Calculated properties

* interstitial H near the interface of SiO2 on Si(111), 0.8 Å into the amorphous SiO2 from interface 2, bonded to 1 O at charge +1, bonded to 1 Si at charge -1: HSE06 hybrid DFT (remark: one site in one model; a metastable level; its rebonding leaves an atom further out short of a bond; this method missed its lab check) transition level above valence band of Si (+1/0) 0.74 eV, transition level below conduction band of Si (+1/0) 0.39 eV, transition level above valence band of amorphous SiO2 (+1/0) 4.38 eV, transition level below conduction band of amorphous SiO2 (+1/0) 3.10 eV, transition level above valence band of Si (0/-1) 0.73 eV, transition level below conduction band of Si (0/-1) 0.39 eV